DFT results

## PbSe (P3m1, #156)
HSE06 hybrid DFT results
calculated band gap: 0.6 eV
lab value: PbSe (phase not stated): band gap 0.27 eV (bulk)

## Ir4ZrMg3 (P4/mmm, #123)
SevenNet-0 (machine-learned potential) results
lowest optical phonon at the zone centre (negative if imaginary): 53.82 cm⁻¹